Formula & Space group & Theory & Remark & Calculated E$_{gap}$ [eV] \\
\hline
O$_{5}$Pr$_{2}$Ti & No. 62 & r2SCAN & 4f levels left out & 3.9 \\